We ran PBEsol on TeO2 in P212121 (remark: doubtful) and found that its enthalpy of formation is -1.11 eV per atom. When TeO2 (P41212) is measured, the formation enthalpy is -77.1 kcal/mol (298 K). We ran PBE on a sheet of BiSb3Se3Te3 (remark: doubtful) and found that its electron affinity (EA) is 4.65 eV. We ran rev-vdW-DF2 on a nanosheet of brucite-type H2NiO2 (1L) and found that its maximum spin magnetic moment on a single atom is 1.581 μ_B. We ran HSE06 on a neutral Se vacancy (site 1 of 3) in Mg4TeSe3 in R3m (under -3% of biaxial strain in the (0001) plane (on the ordered crystal's own axes), 32-atom cell) and found that its calculated largest spacing between adjacent energy levels near the Fermi level is 1.873 eV and its calculated ε(lowest unoccupied) − ε(highest occupied) is 1.873 eV. We ran PET-OMat-S+D3(BJ) (machine-learned potential) on the point defect V_Se[0] (site 1 of 3) in ordered GaSe0.75S0.25 in P3m1 (32-atom simulation cell, with respect to the elemental phases) and found that its defect formation enthalpy ΔHf is 2.76 eV. We ran PW91 on Ag4In7Bi in Amm2 (remark: doubtful) and found that its density of electronic states g(E) within roughly 0.4 eV on either side of the Fermi level is 0.395 states/eV per atom. We ran PBE on a (0001)-cut slab of W2Mo5 (around 13 Å thick, {111} surface in the parent cubic setting, substitutional Ta on the outermost Mo sites) and found that its calculated electronic band gap is 0.00 eV. When the point defect V_In[0] in alpha′-Ag3In in Pm-3m (32 atoms/cell) is calculated with PW91 (remark: doubtful), the density of electronic states g(E) within roughly 0.4 eV on either side of the Fermi level is 0.301 states/eV per atom.